First-principles data

Calculations on the reaction CH2CHCHCH2O* → CH2CHCHCHO* + H* on Rh(211) with rev-vdW-DF2 yield a d_TS(C-H), breaking bond of 1.24 Å, a TS imaginary mode frequency with a frozen slab (absolute value) of 247 cm-1, a q_Bader(ads) at the TS of -0.42 e and a change in forward activation energy on including zero-point energy of -0.12 eV.
Calculations on the reaction CH3NH2* → CH2NH2* + H* on Si-terminated ZrSi2(021) (axes c < a < b) with rev-vdW-DF2 yield a d_TS(C-H), breaking bond of 1.68 Å, a TS imaginary mode frequency with a frozen slab (absolute value) of 917 cm-1, a q_Bader(ads) at the TS of -0.68 e and a change in forward activation energy on including zero-point energy of -0.19 eV.
Calculations on CH3CH(CH3)CH2CH(CH3)CH3* → CH3CH(CH3)CH2C(CH3)CH3* + H* on Ru(10-11) with rev-vdW-DF2 yield a d_TS(C-H), breaking bond of 1.54 Å, a TS imaginary mode frequency with a frozen slab (absolute value) of 927 cm-1, a q_Bader(ads) at the TS of -0.12 e and a change in forward activation energy on including zero-point energy of -0.17 eV.
With rev-vdW-DF2, we obtain for the bond-breaking step that turns adsorbed CH3N(CH)CH2CH2N(CH3)CH3 into adsorbed CH3N(CH)CH2CH2N(CH2)CH3 plus hydrogen adatom on Al/Co-terminated CoAl(110) a d_TS(C-H), breaking bond of 1.50 Å, a TS imaginary mode frequency with a frozen slab (absolute value) of 857 cm-1, a q_Bader(ads) at the TS of -0.78 e and a change in forward activation energy on including zero-point energy of -0.14 eV.
With rev-vdW-DF2, we obtain for the reaction cyclo[CH2CH2CHCHCH]* → CpH* + H* on W(110) a d_TS(C-H), breaking bond of 1.47 Å, a TS imaginary mode frequency with a frozen slab (absolute value) of 824 cm-1, a q_Bader(ads) at the TS of -1.03 e and a change in forward activation energy on including zero-point energy of -0.09 eV.
Calculations on CH3N(CH)CH2* → CH3N(CH)CH* + H* on Ir(111) with rev-vdW-DF2 yield a d_TS(C-H), breaking bond of 1.43 Å, a TS imaginary mode frequency with a frozen slab (absolute value) of 626 cm-1, a q_Bader(ads) at the TS of -0.01 e and a change in forward activation energy on including zero-point energy of -0.12 eV.
Calculations on the surface reaction CHCHCHC* + O* ⟶ CCHCHC* + OH* on the Mo(110) slab with rev-vdW-DF2 yield a d_TS(C-H), breaking bond of 1.59 Å, a H–O distance in the transition state, forming bond of 1.23 Å, a TS imaginary mode frequency with a frozen slab (absolute value) of 1454 cm-1, a q_Bader(ads) at the TS of -2.56 e and a change in forward activation energy on including zero-point energy of -0.12 eV.
With rev-vdW-DF2, we obtain for loss of one H atom from adsorbed CH3C(CH2)CH3 to the surface, forming CH3C(CH)CH3* and H*, on Al-terminated Al3Ti(110) (remark: the surface itself rearranges) a d_TS(C-H), breaking bond of 1.56 Å, a TS imaginary mode frequency with a frozen slab (absolute value) of 892 cm-1, a q_Bader(ads) at the TS of -1.96 e and a change in forward activation energy on including zero-point energy of -0.21 eV.
With rev-vdW-DF2, we obtain for loss of one H atom from adsorbed CHCHCHCHCH to the surface, forming CHCHCCHCH* and H*, on Al-terminated CuAl2(001) (θ phase) a d_TS(C-H), breaking bond of 1.53 Å, a TS imaginary mode frequency with a frozen slab (absolute value) of 851 cm-1, a q_Bader(ads) at the TS of -2.91 e and a change in forward activation energy on including zero-point energy of -0.15 eV.
Calculations on the surface reaction CH2* + O* ⟶ CH* + OH* on the Ni(111) slab with rev-vdW-DF2 yield a d_TS(C-H), breaking bond of 1.42 Å, a H–O distance in the transition state, forming bond of 1.33 Å, a TS imaginary mode frequency with a frozen slab (absolute value) of 1570 cm-1, a q_Bader(ads) at the TS of -1.08 e and a change in forward activation energy on including zero-point energy of -0.12 eV.
Calculations on the reaction CH3NH2* → CH2NH2* + H* on Ru/Si-terminated CsCl-type RuSi(110) with rev-vdW-DF2 yield a d_TS(C-H), breaking bond of 1.61 Å, a TS imaginary mode frequency with a frozen slab (absolute value) of 824 cm-1, a q_Bader(ads) at the TS of -0.03 e and a change in forward activation energy on including zero-point energy of -0.16 eV.
With rev-vdW-DF2, we obtain for the MoSi2(10-11) surface reaction CHCHCH* → CHCCH* + H* (hexagonal crystal structure, Si-terminated slab) a d_TS(C-H), breaking bond of 1.62 Å, a TS imaginary mode frequency with a frozen slab (absolute value) of 927 cm-1, a q_Bader(ads) at the TS of -2.76 e and a change in forward activation energy on including zero-point energy of -0.22 eV.
With rev-vdW-DF2, we obtain for loss of one H atom from adsorbed CH3O to the surface, forming HCHO* and H*, on Si-terminated CoSi2(111) a d_TS(C-H), breaking bond of 1.63 Å, a TS imaginary mode frequency with a frozen slab (absolute value) of 700 cm-1, a q_Bader(ads) at the TS of -0.99 e and a change in forward activation energy on including zero-point energy of -0.14 eV.
With rev-vdW-DF2, we obtain for the reaction CH2C* → CHC* + H* on Al-terminated RuAl(100) a d_TS(C-H), breaking bond of 1.82 Å, a TS imaginary mode frequency with a frozen slab (absolute value) of 633 cm-1, a q_Bader(ads) at the TS of -2.55 e and a change in forward activation energy on including zero-point energy of -0.14 eV.
With rev-vdW-DF2, we obtain for the reaction iPr-amd* + O* → CH3CH(CH2)NC(CH3)NCH(CH3)CH3* + OH* on Co(0001) (iPr-amd: N,N'-diisopropylacetamidinate) a d_TS(C-H), breaking bond of 1.51 Å, a H–O distance in the transition state, forming bond of 1.19 Å, a TS imaginary mode frequency with a frozen slab (absolute value) of 1386 cm-1, a q_Bader(ads) at the TS of -1.58 e and a change in forward activation energy on including zero-point energy of -0.21 eV.
Calculations on the bond-breaking step that turns adsorbed CH3CH(CH3)NCCH3 into adsorbed CH3CH(CH3)NCCH2 plus hydrogen adatom on Ni/Si-terminated NiSi(111) with rev-vdW-DF2 yield a d_TS(C-H), breaking bond of 1.54 Å, a TS imaginary mode frequency with a frozen slab (absolute value) of 1057 cm-1, a q_Bader(ads) at the TS of -1.36 e and a change in forward activation energy on including zero-point energy of -0.18 eV.
Calculations on the reaction cyclo[CH2CH2CH2CHCH]* → cyclo[CH2CH2CHCHCH]* + H* on Al-terminated γ-TiAl(110) with rev-vdW-DF2 yield a d_TS(C-H), breaking bond of 1.61 Å, a TS imaginary mode frequency with a frozen slab (absolute value) of 1106 cm-1, a q_Bader(ads) at the TS of -0.86 e and a change in forward activation energy on including zero-point energy of -0.20 eV.
With rev-vdW-DF2, we obtain for the bond-breaking step that turns adsorbed CH3CH2CH3 into adsorbed CH3CH2CH2 plus hydrogen adatom on N/Ti-terminated TiN(100) a d_TS(C-H), breaking bond of 1.64 Å, a TS imaginary mode frequency with a frozen slab (absolute value) of 786 cm-1, a q_Bader(ads) at the TS of -0.14 e and a change in forward activation energy on including zero-point energy of -0.15 eV.
With rev-vdW-DF2, we obtain for cyclo[CCCH2CH2CHCHCHCH2]* → cyclo[CCCH2CHCHCHCHCH2]* + H* on Al/Ir-terminated IrAl(110) a d_TS(C-H), breaking bond of 1.52 Å, a TS imaginary mode frequency with a frozen slab (absolute value) of 428 cm-1, a q_Bader(ads) at the TS of -0.98 e and a change in forward activation energy on including zero-point energy of -0.16 eV.
With rev-vdW-DF2, we obtain for splitting of chemisorbed CH2CH into adsorbed CH2C and a hydrogen adatom on Si-terminated C54-type TiSi2(111) a d_TS(C-H), breaking bond of 1.57 Å, a TS imaginary mode frequency with a frozen slab (absolute value) of 1071 cm-1, a q_Bader(ads) at the TS of -2.08 e and a change in forward activation energy on including zero-point energy of -0.17 eV.
Calculations on loss of one H atom from adsorbed C2H5 to the surface, forming CH3CH* and H*, on Si-terminated NiSi2(111) with rev-vdW-DF2 yield a d_TS(C-H), breaking bond of 1.78 Å, a TS imaginary mode frequency with a frozen slab (absolute value) of 612 cm-1, a q_Bader(ads) at the TS of -1.00 e and a change in forward activation energy on including zero-point energy of -0.17 eV.
Calculations on the reaction Ni(iPr-amd)2* → Ni(CH3CH(CH2)NC(CH3)NCH(CH3)CH3)(iPr-amd)* + H* on Al/Ni-terminated NiAl(110) (iPr-amd: N,N'-diisopropylacetamidinate) with rev-vdW-DF2 yield a d_TS(C-H), breaking bond of 1.60 Å, a TS imaginary mode frequency with a frozen slab (absolute value) of 983 cm-1, a q_Bader(ads) at the TS of -1.40 e and a change in forward activation energy on including zero-point energy of -0.16 eV.
Calculations on loss of one H atom from adsorbed CH3CH2CH2CH to the surface, forming CH3CH2CH2C* and H*, on Si-terminated Mo3Si(110) with rev-vdW-DF2 yield a d_TS(C-H), breaking bond of 1.78 Å, a TS imaginary mode frequency with a frozen slab (absolute value) of 541 cm-1, a q_Bader(ads) at the TS of -1.21 e and a change in forward activation energy on including zero-point energy of -0.14 eV.
With rev-vdW-DF2, we obtain for H transfer from adsorbed cyclo[CH2CH2CH2CH2CH] to the Si-terminated RhSi(011) surface (MnP type, indexed with b < a < c) to form adsorbed cyclo[CH2CH2CH2CHCH] a d_TS(C-H), breaking bond of 1.88 Å, a TS imaginary mode frequency with a frozen slab (absolute value) of 259 cm-1, a q_Bader(ads) at the TS of -0.29 e and a change in forward activation energy on including zero-point energy of -0.18 eV.